Computed values

| formula | symmetry | functional | remark | mixing energy relative to AgAlO2 and AgScO2 in the R-3m structure [meV per atom] |
|---|---|---|---|---|
| AlSc2Ag3O6 | No. 12 | r2SCAN+rVV10 | doubtful: it includes the strain energy of another functional's geometry | 27.22 |